amorphous InGaZnO$_4$ with a low mass density of 5.53 g cm⁻³, In atom (bonded to 5 O; to 6 O without the defect; 2.40 Å from the defect) at an O vacancy (charge +2; the missing O was bonded to 2 In and 1 Ga; nearest metals In at 2.2 Å, Ga at 2.3 Å, In at 2.4 Å, In at 3.3 Å and Ga at 3.6 Å) by r2SCAN meta-GGA (remark: such values missed their lab check, which had only other elements; a learned potential made the glass) → ¹¹⁵In quadrupolar coupling constant C_Q -187 MHz, η$_Q$ 0.89
a-InGaO (In:Ga = 1:1), In atom (bonded to 6 O at 2.03 to 2.47 Å), quenched structure 3, no defects by LAK on r2SCAN geometries (remark: such values missed their lab check, which had only other elements; a learned potential made the glass) → ¹¹⁵In quadrupolar coupling constant C_Q 209 MHz
amorphous 4:1:1 indium-gallium-zinc oxide, In atom (bonded to 5 O at 2.05 to 2.19 Å), quenched structure 3, no defects by r2SCAN with semicore states (remark: such values missed their lab check, which had only other elements; a learned potential made the glass) → ¹¹⁵In quadrupolar coupling constant C_Q -207 MHz
amorphous 2:1:1 indium-gallium-zinc oxide, In atom (bonded to 5 O; 2.84 Å from the defect) at interstitial H (charge +1; as a hydroxyl; nearest metals Zn at 2.4 Å, In at 2.6 Å, Zn at 2.6 Å, Ga at 2.7 Å and In at 2.8 Å) by HSE06 on r2SCAN geometries (remark: such values missed their lab check, which had only other elements; a learned potential made the glass; includes a lasting rearrangement of the glass) → ¹¹⁵In quadrupolar coupling constant C_Q -108 MHz
amorphous In2O3, In atom (bonded to 6 O; 2.90 Å from the defect) at interstitial H (charge -1; as a hydroxyl; nearest metals In at 2.6 Å, In at 2.7 Å, In at 2.8 Å, In at 2.9 Å and In at 3.0 Å) by r2SCAN meta-GGA (remark: such values missed their lab check, which had only other elements; a learned potential made the glass; metals trap two of the electrons, and in HSE06 such forms are almost never as stable as charge +1; includes a lasting rearrangement of the glass; the sign means little, as η is near 1) → ¹¹⁵In quadrupolar coupling constant C_Q 189 MHz, η$_Q$ 0.95
amorphous 4:2:3 indium-gallium-zinc oxide, In atom (bonded to 5 O and 1 H; to 5 O without the defect; 1.93 Å from the defect) at interstitial H (charge -1; as H on metal; nearest metals In at 1.9 Å, In at 1.9 Å, Ga at 2.8 Å, Ga at 2.9 Å and In at 3.2 Å) by HSE06 on r2SCAN geometries (remark: such values missed their lab check, which had only other elements; a learned potential made the glass; usually not the lowest form at this charge) → ¹¹⁵In quadrupolar coupling constant C_Q -183 MHz
amorphous 3:1:1 indium-gallium-zinc oxide, In atom (neighbours O at 2.08, 2.08, 2.12 and 2.14 Å; H at 1.82 Å; nearest metal Zn at 3.28 Å; 1.82 Å from the defect) at an O vacancy holding one H (charge +1; as H on metal; the missing O was bonded to 3 In; nearest metals In at 2.1 Å, In at 2.1 Å, In at 2.1 Å, Ga at 3.5 Å and In at 3.8 Å) by r2SCAN meta-GGA (remark: such values missed their lab check, which had only other elements; a learned potential made the glass) → ¹¹⁵In quadrupolar coupling constant C_Q 331 MHz, η$_Q$ 0.12
a-InZnO (In:Zn = 1:2), In atom (bonded to 5 O and 1 H; to 5 O without the defect; 2.12 Å from the defect) at an O vacancy holding one H (charge +1; as H on metal; the missing O was bonded to 2 In and 2 Zn; nearest metals Zn at 2.0 Å, Zn at 2.1 Å, In at 2.1 Å, In at 2.4 Å and Zn at 3.4 Å) by HSE06 on r2SCAN geometries (remark: such values missed their lab check, which had only other elements; a learned potential made the glass; the sign means little, as η is near 1) → ¹¹⁵In quadrupolar coupling constant C_Q -207 MHz
a-InZnO (In:Zn = 1:1), In atom (bonded to 6 O; 2.80 Å from the defect) at interstitial H (charge -1; as H on metal; nearest metals Zn at 1.6 Å, Zn at 1.8 Å, In at 2.6 Å, In at 2.8 Å and Zn at 3.2 Å) by LAK on r2SCAN geometries (remark: such values missed their lab check, which had only other elements; a learned potential made the glass; usually not the lowest form at this charge; includes a lasting rearrangement of the glass; the sign means little, as η is near 1) → ¹¹⁵In quadrupolar coupling constant C_Q 88 MHz
amorphous 10:1:1 indium-gallium-zinc oxide, In atom (bonded to 6 O at 2.13 to 2.40 Å), quenched structure 4, no defects by r2SCAN with semicore states (remark: such values missed their lab check, which had only other elements; a learned potential made the glass) → ¹¹⁵In quadrupolar coupling constant C_Q 223 MHz
amorphous In-Ga-Zn oxide (In:Ga:Zn = 5:1:6), In atom (bonded to 4 O at 2.03 to 2.10 Å), defect-free, quenched sample 4 by r2SCAN meta-GGA (remark: such values missed their lab check, which had only other elements; a learned potential made the glass) → ¹¹⁵In quadrupolar coupling constant C_Q 195 MHz, η$_Q$ 0.83
a-InZnO (In:Zn = 2:1), In atom (neighbours O at 2.10, 2.12, 2.12 and 2.18 Å; H at 1.75 Å; nearest metal In at 3.22 Å; 1.75 Å from the defect) at interstitial H (charge -1; as H on metal; nearest metals In at 1.8 Å, In at 1.9 Å, Zn at 2.9 Å, In at 3.0 Å and Zn at 3.4 Å) by LAK on r2SCAN geometries (remark: such values missed their lab check, which had only other elements; a learned potential made the glass; usually not the lowest form at this charge; the sign means little, as η is near 1) → ¹¹⁵In quadrupolar coupling constant C_Q -273 MHz, η$_Q$ 0.93
amorphous 3:1:2 indium-gallium-zinc oxide, In atom (bonded to 6 O; 2.61 Å from the defect) at an O vacancy holding two H (charge +2; as one H on metal and a hydroxyl; the missing O was bonded to 1 In, 1 Ga and 2 Zn; nearest metals Zn at 1.7 Å, Ga at 2.0 Å, Zn at 2.1 Å, In at 3.0 Å and Ga at 3.4 Å) by LAK on r2SCAN geometries (remark: such values missed their lab check, which had only other elements; a learned potential made the glass; includes a lasting rearrangement of the glass) → ¹¹⁵In quadrupolar coupling constant C_Q 289 MHz
a-InGaO (In:Ga = 3:1), In atom (bonded to 6 O at 2.07 to 2.49 Å), quenched structure 2, no defects by HSE06 on r2SCAN geometries (remark: such values missed their lab check, which had only other elements; a learned potential made the glass) → ¹¹⁵In quadrupolar coupling constant C_Q -306 MHz